bare Ru(0001) surface, band of the symmetric C-H stretch of CH2 bonded to C and Zn (one mode per cell) at the reacting site before the step ZnEt* → Zn* + Et* (earlier: ZnEt2 dissociates at its bond to Et), cell covering 1.0 square nanometres
functional: r²SCAN+rVV10
average length of the stretching bonds: 1.096 Å
axial component of the bond's Cartesian interatomic force constant: 29.4 eV/Å²

the reaction AlH3(N(CH3)3)* → AlH3* + N(CH3)3* on Mo(110) precovered with 2.9 (CH3)3CN per nm², 1.75 nm² cell
functional: rev-vdW-DF2
remark: this method missed its lab check on clean surfaces' barriers; the clean surface was searched harder than the layer; only an estimate, as no saddle converged; the clean surface's cell may differ in width
transition-state energy relative to that on the clean surface, both referenced to the gas phase: 0.72 eV

Ru-site Re in amorphous Ru50Zr50, mean value over the sites sampled
functional: PBEsol on r²SCAN geometries
remark: not checked against measurements; a learned potential made the glass
site-substitution energy against elemental bulk Re and Ru: 0.91 eV

the aqueous cleavage of the Si-N bond of Si(CH3)2(NH2)-NHSiH3 (a cluster model of SiCN) by F⁻ with NH4⁺, 3 further explicit waters, etchant at 1 mol/L, its parts already together, associative path
functional: ωB97M-V/SMD//B3LYP-D4
remark: this method missed its lab check; ωB97M-V's Si-N barriers are far below those from measured etch rates
ΔE‡_elec(gas) contribution to ΔG‡ (25 °C): 11.6 kJ/mol
solvation contribution to the Gibbs free energy of activation (implicit solvent, 25 °C): -2.7 kJ/mol
zero-point correction to the Gibbs free energy barrier at 25 °C: 2.5 kJ/mol
thermal correction to ΔH‡ at 25 °C (ZPE not included): -1.2 kJ/mol
ΔG‡ − ΔH‡ at 25 °C (entropic term, −TΔS‡): 56.3 kJ/mol